DFT results

| crystal | space group | system | method | unit-cell parameter a [Å] | unit-cell parameter c [Å] | average of the 4 shortest interatomic distances from the doping site [Å] | lattice volume change on a per-atom basis [%] |
|---|---|---|---|---|---|---|---|
| PbCdZn2Se4 | I-4 | Ag substituting for Pb, 1 in 4 | r²SCAN | 6.071 | 11.70 | 2.662 | -2.908 |